DFT results

Crystal & Space group & Case & Functional & Electron affinity [eV] \\
\hline
Ga2 Se1 Te1 & C2/m & two-dimensional (2D) nanosheet, 1-layer & r2SCAN+rVV10 & 3.86 \\
Cs2 Se4 Tl1 V1(100) & I$\bar{4}$2m & 8.4 Å thick layer & HISS & 3.19 \\